DFT results

At the RPBE level, a Si dangling bond (backed by two Si and one O) near the interface of HfO2/SiO2 on Si(001) (0.5 Å into the Si from interface 4, the lower (001) face of Si against SiO2, total charge 0, reaction: among the atoms of Si-H + HF, a step that breaks Si-H, O-H and Hf-F and forms Si-F, Hf-H and H-H) (remark: one path at one site in one model; not checked against measurements) shows an E_final − [E(isolated neutral passivated site) + E(HF, gas)] of -1.05 eV and a reaction energy for infinitely separated reactants and products of -1.13 eV.
At the DFT-HSE06 level, a Si dangling bond (backed by two Si and one Ge, a model of the Pb1 centre) near the interface of SiO2 on Si0.75Ge0.25(001) strained to Si (1.0 Å into the Si0.75Ge0.25 from interface 1, total charge 0, reaction: Si-H + HF → Si-F + H2) (remark: one path at one site in one model; the products have a lower arrangement; not checked against measurements) shows an E_final − [E(isolated neutral passivated site) + E(HF, gas)] of 0.19 eV.